Simulation summary

Q: What does GGA-PBEsol give for MnOs<sub>3</sub>B<sub>8</sub> (manganese osmium boride) (space group P6<sub>3</sub>/mmc)?
A: The density is 11.48 g/cm^3, the decomposition energy (negative if stable) is -20 meV per atom and the DOS at E<sub>F</sub> is 0.23 per eV per atom.

Task: estimate the r²SCAN result for nickel digermanide (space group Fm-3m).
Answer: √⟨v_F²⟩ 8.59 10⁵ m/s, plasma energy along the a direction 6.59 eV, unscreened plasma frequency along b 6.59 eV and intraband plasma frequency for c-axis polarisation 6.59 eV

Task: estimate the r2SCAN+rVV10 result for YPdSi<sub>2</sub> (yttrium palladium silicide) (space group Cmcm).
Answer: cell volume per atom 17.7 Å3/atom

Q: What does r²SCAN give for Ge1 O8 Zr3 (space group I-42m)?
A: The optical permittivity ε<sub>opt</sub> is 4.78, the min ω<sub>opt</sub>(Γ) is 134 1/cm, the highest Γ-point phonon frequency including LO–TO splitting is 798 1/cm and the average polar-mode frequency ⟨ω⟩ is 195 1/cm.

Task: estimate the Boltzmann equation in r2SCAN result for MgCdZn<sub>2</sub>Sb<sub>4</sub> (magnesium cadmium zinc antimonide) (space group P2<sub>1</sub>) (temperature: 300).
Answer: average lattice thermal conductivity at 300 K from the Boltzmann transport equation with r2SCAN 1.67 W m⁻¹ K⁻¹, smallest eigenvalue of the κ<sub>L</sub> tensor at 300 K (r2SCAN-BTE) 1.57 W m⁻¹ K⁻¹, κ<sub>L</sub> anisotropy (max/min) at 300 K from the r²SCAN phonon BTE 1.12, average phonon broadening relative to mode frequency at 300 K from the BTE with the r2SCAN functional 3.34 % and off-diagonal fraction κ<sub>OD</sub>/κ<sub>L</sub> at 300 K (BTE, r2SCAN) 7.41 %

Task: estimate the r²SCAN result for the (112) facet of MoTc<sub>4</sub>Si<sub>3</sub> (molybdenum technetium silicide) (space group I4/mcm).
Answer: electron work function 4.58 eV

Q: What does r2SCAN+rVV10 give for PbBi<sub>3</sub> intermetallic (space group R-3m)?
A: The plasma energy along the a direction is 4.77 eV, the unscreened plasma frequency along b is 4.77 eV, the intraband plasma frequency for c-axis polarisation is 5.66 eV and the largest plasma energy ħω_p along any direction is 5.66 eV.

Q: What does HSE give for Ge4 Si3 Sn1 (space group I-42m)?
A: The ΔH<sub>f</sub> is 0.05 eV per atom.

Q: What does r²SCAN give for ScAlGe (scandium aluminum germanide) (space group Cmcm)?
A: The ΔH<sub>f</sub> is -0.64 eV per atom.

Task: estimate the r²SCAN result for Y<sub>7</sub>Ac<sub>8</sub>ScO<sub>24</sub> (yttrium actinium scandium oxide) (space group P-1) (remark: without LO-TO splitting).
Answer: highest-frequency Γ mode without LO–TO splitting 620 1/cm

Task: estimate the HSE result for Co<sub>3</sub>RhO<sub>6</sub> (cobalt rhodium oxide) (space group R3).
Answer: calculated E<sub>g</sub> 2.83 eV

Task: estimate the r²SCAN result for the (0001) surface of Li2CaO (space group P3m1).
Answer: γ<sub>surf</sub> 0.23 J m⁻²

Task: estimate the HSE result for Co1 O24 Sc3 W4 Y4 (space group Cc).
Answer: calculated band gap with SOC 3.87 eV

Q: What does r2SCAN+rVV10 give for Hg3 In6 P5 S4 (space group I-4m2)?
A: The ΔH<sub>f</sub> is -0.30 eV per atom.

Task: estimate the r2SCAN+rVV10 result for NaCuAl2Te4 (space group Pc).
Answer: largest longitudinal-mode acousto-optic figure of merit 10.36 10⁻¹⁵ s³/kg, highest value of the Brillouin figure n⁷p²/(ρv) 245.5 10⁻⁹ m² s/kg, pressure dependence of the mean index of refraction d⟨n⟩/dP 2.67 10⁻³ per GPa and maximum stress-optic coefficient 47.8 per TPa

Q: What does anisotropic Eliashberg theory in r2SCAN give for LiAl<sub>2</sub> intermetallic (space group P6<sub>3</sub>/mmc)?
A: The r2SCAN superconducting critical temperature from the anisotropic Eliashberg equations is 0.9 K.